Computed values

Compound & Symmetry & System & Functional & Calculated Eg (direct) [eV] \\
\hline
ordered TiPtSi0.5Ge0.5 & P-4m2 & uniaxial strain ε = -1.2% along [100] & GW (G₀W₀@PBEsol) & 1.219 \\